Simulation summary

compound, case, functional, remark, average bond length in cation layer 1 from the positive polar surface [Å], average bond length in cation layer 2 from the positive polar surface [Å]
unsupported (111) nanosheet comprising 2 cationic layers of orthorhombic Pca21-HfO2, "polar c axis, 4 O replaced by 2 F apiece on each surface per 45 Å² cell, faces labeled by the as-cut polarization", r2SCAN+rVV10, "not checked against measurements; the film left that phase as it relaxed, and what it became depends on the search; the phase may yet survive in DFT", 2.107, 2.088